Simulation summary

## Ti$_2$BiKO$_6$ [Fm$\bar{3}$m, No. 225]
r2SCAN+SOC results
remark: doubtful
electron effective mass m*: 0.36 m₀

## ordered Ba$_{0.5}$Sr$_{0.5}$ZrO$_3$ [Amm2, No. 38]
vdW-DF2 results
electron effective mass m*: 0.53 m₀

## TaYBr$_7$Cl [P1, No. 1], biaxial ε$_∥$ = -1.2%, (100) plane
PBE+D3(BJ) results
remark: doubtful
electron effective mass m*: 1.92 m₀

## ZrTe2I2, sheet
PBEsol results
remark: doubtful
electron effective mass m*: 0.80 m₀

## CdBa$_3$P$_2$O [P4/mmm, No. 123]
PBE results
remark: doubtful
electron effective mass m*: 0.46 m₀

## SiC [P3m1], +3% biaxial strain in the (10-10) plane
r2SCAN results
electron effective mass m*: 0.36 m₀
measured: unstrained SiC (α, wurtzite, P63mc): electron mass = 0.6 m_e

## SiGe [Pmna]
PBEsol results
remark: doubtful
electron effective mass m*: 0.26 m₀

## Hf$_2$PbSiO$_8$ [Imm2, No. 44]
PBEsol results
electron effective mass m*: 0.28 m₀

## SbFeO$_3$ [P4mm, No. 99]
LDA results
electron effective mass m*: 2.90 m₀

## h-tungstia [P6/mmm, No. 191], +3% strain along [1$\bar{1}$00], no Poisson relaxation
RPBE results
electron effective mass m*: 0.25 m₀
measured: unstrained WO3 (P21/c): electron mass = 0.9 m_e (298 K, approximate value)

## ordered Ga$_{0.5}$Al$_{0.5}$N [P3m1, No. 156]
GLLB-SC results
electron effective mass m*: 0.31 m₀

## ScGe2TaO6 [Fm-3m]
PBE results
electron effective mass m*: 0.28 m₀

## B$_2$S$_2$Te [I4$_1$md, No. 109], P = 3 GPa
mBJ results
remark: doubtful
electron effective mass m*: 1.32 m₀

## ordered GeHf$_{0.5}$Zr$_{0.5}$O$_3$ [I4mm, No. 107], P = 6 GPa
PBEsol results
electron effective mass m*: 0.49 m₀

## In2AlGaO6 [R3], +1.5% shear strain between [1-100] and [0001]
PBEsol results
electron effective mass m*: 0.23 m₀

## ordered Sn$_{0.5}$Ge$_{0.5}$Se$_{0.5}$Te$_{0.5}$ [Pm, No. 6]
rev-vdW-DF2 results
remark: doubtful
electron effective mass m*: 0.23 m₀

## MgPbSe$_2$ [P3m1, No. 156]
rev-vdW-DF2 results
remark: doubtful
electron effective mass m*: 0.43 m₀

## CaCH$_2$S$_3$Cl [C2/m, No. 12]
PBEsol results
electron effective mass m*: 0.64 m₀

## ordered Hf$_{0.25}$Zr$_{0.5}$Ti$_{0.25}$O$_2$ [P2, No. 3], P = 6 GPa
PBEsol results
electron effective mass m*: 0.76 m₀

## ordered Sn$_{0.5}$Si$_{0.5}$O$_2$ [Pc, No. 7], biaxial ε$_∥$ = -1%, (001) plane
PBEsol results
electron effective mass m*: 0.58 m₀

## MgZnGa4O8 [F-43m]
r2SCAN results
electron effective mass m*: 0.28 m₀

## Li$_6$F$_5$Br [P2/m, No. 10]
PBE results
electron effective mass m*: 0.72 m₀

## ordered Ba$_{0.5}$Sr$_{0.5}$HfO$_3$ [P4/mmm, No. 123], +2% strain along [001], no Poisson relaxation
PBE results
electron effective mass m*: 0.47 m₀

## Cd2ZnSSe2 [I-4m2]
r2SCAN results
electron effective mass m*: 0.12 m₀

## ordered Mg$_{0.5}$Hg$_{1.5}$SnSe$_4$ [C2, No. 5]
PBE results
electron effective mass m*: 0.07 m₀

## beta-indium(II) selenide
PBEsol+D3 results
electron effective mass m*: 0.06 m₀
measured: InSe (phase not stated): electron mass = 0.143 m_e

## ordered Hg$_{0.5}$Cd$_{0.5}$Te [R3m, No. 160], constrained to the PbCdTe$_2$ lattice
PBE+D3(BJ) results
electron effective mass m*: 0.06 m₀

## Ga$_2$InSb$_3$ [R3, No. 146]
mBJ results
electron effective mass m*: 0.04 m₀

## Ga$_3$P$_2$N [Cmc2$_1$, No. 36]
PBEsol results
electron effective mass m*: 0.35 m₀

## anatase-type ZrO2 [I41/amd]
SCAN results
electron effective mass m*: 0.64 m₀

## ordered PbHf$_{0.5}$Ti$_{0.5}$O$_3$ [P4/mmm, No. 123]
SCAN results
remark: doubtful
electron effective mass m*: 0.79 m₀

## SrNiSi2O6 [C2/c]
PBE results
remark: doubtful
electron effective mass m*: 2.71 m₀